DFT results

1. mercury zinc selenide (HgZn₆Se₇) (No. 160): Stillinger-Weber (force field) stiffness matrix element C44 22.41 GPa, ν_H 0.317, longitudinal wave speed c_L in a polycrystal 4.078 km s⁻¹, aggregate shear-wave velocity V_S 2.112 km s⁻¹, Debye temperature from elastic constants 245.8 K